DFT results

[HSE06] Ce3ZrO8 (P4/mmm): calculated minimum vertical band gap = 3.585 eV